First-principles data

[RPA@r2SCAN] TaWB2 in Pm: energy of mixing from WB and TaB in the Cmcm structure = -19.88 meV/atom
[PBEsol] Ra2LuMoO6(110) surface in Fm-3m, 11.8 Å thin film: work function = 2.96 eV
[SCAN+rVV10] hexagonal CdS, point defect Zr_Cd, 1 out of 18 (remark: doubtful: it includes the strain energy of another functional's geometry): substitution energy = -0.01 eV
[MS-PBEl] Ca4ZnCdSi2 in P4/mmm (remark: doubtful: it includes the strain energy of another functional's geometry): energy of mixing from Ca2ZnSi and Ca2CdSi in the Fm-3m structure = 0.486 meV/atom
[r²SCAN] full-Heusler TiRu2Ge(110) surface, 8.5 Å thin film: mean distance to the nearest neighbour = 2.546 Å, distance between the film's outermost nuclei = 6.600 Å, shortest distance between two atoms = 2.499 Å
[r2SCAN+rVV10] Cs2WO2F4 in C2/m: calculated smallest direct gap = 2.940 eV
[HISS] Sc2Ni6Si, (0001) film, about 11 Å thick (on the ordered crystal's own axes): calculated band gap = 0.00 eV
[HSE06] V2Ni10AsP in I4/mmm: calculated band gap = 0.00 eV
[PET-OMAD-S (machine-learned potential)] LaAg5Zn7(100) surface in C2, 9.1 Å thin film: surface energy = 1.12 J/m2
[r²SCAN] Sc3Sn2Si3 in P-62m: density = 4.718 g/cm³, mean distance to the nearest neighbour = 2.699 Å, lattice constant a = 6.803 Å, lattice constant c = 4.010 Å, mean distance from Si to its 2 nearest neighbours = 2.605 Å, mean distance from Sn to its 2 nearest neighbours = 2.730 Å
[r²SCAN] Rh3Ni(111) surface in Pm-3m, 4.3 Å thin film: spin polarisation near the Fermi level = -34.40 %, largest spin moment on one atom = 1.038 μB
[r2SCAN+rVV10] Mo2V2S3Te5 in P3m1, neutral Mo vacancy (site 1 of 2), 36-atom cell: density of states within about 0.4 eV of the Fermi level = 0.410 states/eV per atom, spin polarisation near the Fermi level = 9.66 %, net spin moment of the cell = 6.561 μB, largest spin moment on one atom = 1.225 μB
[TM] TiPo(11-20) surface in P6_3/mmc, 5.6 Å thin film: work function = 3.89 eV
[r2SCAN+rVV10] ScV4Al8 in I4/mmm, point defect Sc_V^{0}, supercell of 26 atoms (remark: doubtful): spin polarisation near the Fermi level = -6.67 %, net spin moment of the cell = 2.679 μB, largest spin moment on one atom = 1.725 μB
[r²SCAN] Pt2AuCu9 in P4/mmm, neutral Pt-on-Cu antisite (site 4 of 4), 48-atom cell: mean outward shift of the defect site's first shell of neighbours = 0.039 Å, largest shift of a host atom = 0.090 Å
[r2SCAN+SOC] Lu3TlC in Pm-3m, point defect La_Lu, 1 out of 24: substitution energy = 1.06 eV
[mTASK] NaBeP(11-20) surface in P-6m2, 9.1 Å thin film: ionization energy = 3.99 eV
[r2SCAN+rVV10] Sn3Ge5C2 in Imm2: density of states within about 0.2 eV of the Fermi level = 0.153 states/eV per atom
[MACE-MPA-0 (machine-learned potential)] W5Al2C3 in R-3m, point defect Re_W (site 3 of 3), 1 out of 20: substitution energy = -0.02 eV
[PBEsol] Pd2Ag5 in C2/m, point defect Cu_Ag (site 1 of 3), 1 out of 20: substitution energy = 0.23 eV
[MACE-MPA-0 (machine-learned potential)] HfTi3MoIr3 in C2/c: formation energy = -0.76 eV/atom
[AM05] D019 Ti3Sn, point defect Ga_Sn, 1 out of 6 (remark: doubtful: it includes the strain energy of another functional's geometry): substitution energy = 0.04 eV
[PBEsol] CeRh2Si2 in I4/mmm, point defect Ir_Rh, 1 out of 10: lattice constant a = 4.041 Å, lattice constant c = 10.03 Å, mean distance from the doped site to its 4 nearest neighbours = 2.400 Å, change in volume per atom = 0.119 %
[r2SCAN+D3(BJ)] Sn4S3Se4Te in Pm, point defect V_Sn^{0} (next to 4 S and 2 Se), 24-atom cell, μi = μi(pure element): formation energy = 4.45 eV
[vdW-DF2] TlAuI6 in C2/m: calculated band gap = 0.90 eV
[HSE06] SrPdSb in P-6m2, (11-20) surface, 9.1 Å film: work function = 3.97 eV
[OFR2] CoGa2Al6(10-10) surface in P-62m, 17.8 Å thin film: calculated band gap = 0.00 eV
[PBEsol] MoFeRhNi in I-4m2, (100) surface, 7.3 Å film: mean distance to the nearest neighbour = 2.472 Å, distance between the film's outermost nuclei = 5.405 Å, shortest distance between two atoms = 2.400 Å
[r2SCAN+SOC] fluorite PaO2(110) surface, 9.5 Å thin film (remark: doubtful: it includes the strain energy of another functional's geometry): surface energy = 1.50 J/m2
[HSE06] Ag3MnP2O8 in P-1, point defect V_O^{0} (site 4 of 4), 42-atom cell, μi = μi(pure element): formation energy = 3.75 eV
[PBEsol] NbSiSb(100) surface in P4/nmm, 5.4 Å thin film: surface energy = 1.92 J/m2
[MS-B86bl] RuSn2 in I4/mcm (remark: doubtful: it includes the strain energy of another functional's geometry): formation energy = -0.18 eV/atom